With DFT-r2SCAN, we obtain for InPdF6 (P-1, No. 2) (ε_[100] = +1.2%, uniaxial) a V/N of 13.7 A^3/atom.